1. Ni2GeSi in P21, (001) surface, 4.6 Å film: PBE electronic DOS in a window of about ±0.2 eV centered on the Fermi energy 0.417 states/eV per atom
2. InGaAlAs3 in P3m1: PBE volume per atom 25.6 Å³/atom
3. WReO6 in Fm-3m: r2SCAN (remark: doubtful) electronic DOS in a window of about ±0.4 eV centered on the Fermi energy 0.143 states/eV per atom
4. Ga4TeSe2S in P3m1, neutral Te vacancy (VTe), 32-site supercell, all Δμ = 0 relative to the elemental phases: r²SCAN+D3(BJ) (remark: doubtful) formation enthalpy 1.99 eV
5. W2MoSi6 (001) in C222, 19.9 Å thick layer: PBEsol (remark: doubtful: it includes the strain energy of another functional's geometry) surface energy σ 2.23 J m-2
6. Nb4CN2 in I-4m2, P incorporated on the N sublattice (PN) (site 2 of 2), 1 out of 10: PBEsol energy of substitution 3.01 eV
7. zinc blende TaC (110), 10.2 Å thick layer: r²SCAN+rVV10 (remark: doubtful: it includes the strain energy of another functional's geometry) surface energy σ 2.64 J m-2; vs experiment: TaC (phase not stated): mean surface energy = 1.29 J/m² (1373 K)
8. hcp Ni in P63/mmc, (10-10) surface, 4.2 Å film: PBEsol surface energy σ 2.34 J m-2; vs experiment: Ni (Fm-3m): mean surface energy = 2.28 J/m²